Calculated properties

[PBE+D3(BJ)] NbWS4 (space group Cm): formation energy = -1.1 eV per atom
[r2SCAN+rVV10] CsCl-type RuSi (space group Pm3̄m): density of states within about 0.4 eV of the Fermi level = 0.128 states/eV per atom
[DFT (PBE)] cubic BaZrO3 (space group Pm-3m), Bi substituting for Zr, 1 in 8: lattice constant a = 4.252 Å, mean distance from the doped site to its 6 nearest neighbours = 2.221 Å, change in volume per atom = 1.495 %
[WC] InYN₂ (001) (space group I4₁/amd), film thickness 11.6 Å (remark: doubtful: it includes the strain energy of another functional's geometry): surface energy = 1.1 J/m²
[HSE06 hybrid DFT] BiNa₂SbO₄ (100) (space group C2), film thickness 14.7 Å: electron affinity = 3.9 eV
[DFT (PBE)] Al₃LuO₆ (space group Cm): density = 5.296 g/cm³, mean distance to the nearest neighbour = 1.835 Å, lattice constant a = 12.40 Å, lattice constant b = 3.103 Å, lattice constant c = 5.874 Å, β of the conventional cell = 102.5 °
[DFT (PBEsol)] Al₂NiRu (110) (space group P4/mmm), film thickness 4.2 Å: surface energy = 2.3 J/m²
[DFT (PBEsol)] α-Ti (space group P63/mmc), (0001) surface, 13.7 Å film: surface energy = 2.2 J/m² [observed: Ti (P63/mmc): mean surface energy 1.7 J/m²]